ωB97M-V//PBE0-D3(BJ) in PySCF run on gas-phase reaction TaCl3(OH)2 → TaCl3(OH) + OH (remark: not checked against measurements) finished: bond dissociation enthalpy at 298 K = 429.2 kJ/mol
r2SCAN-D4//PBE0-D3(BJ) run on the gas-phase reaction GaH2Ph → GaH2 + Ph (remark: not checked against measurements) finished: bond dissociation enthalpy at 298 K = 337.7 kJ/mol